compound; symmetry; case; theory; remark; result
L12 Fe3Pt; Pm-3m; Re substituting for Fe, 1 in 24; r²SCAN; doubtful; "density of states within about 0.4 eV of the Fermi level 0.820 states/eV per atom; spin polarisation near the Fermi level -62.53 %; net spin moment of the cell 67.14 μB; largest spin moment on one atom 3.014 μB"
Ti3W; Cmcm; (001) surface, 6.6 Å film; WC; -; work function 3.9 eV
Pd5AuIn6; #10; (001)-oriented surface, 14.0 Å slab; PET-OMAD-S (machine-learned potential); doubtful; surface energy 0.8 J/m2
YSc2Pd4Zn; #166; -; GGA-PBEsol; -; density of states within about 0.4 eV of the Fermi level 0.622 states/eV per atom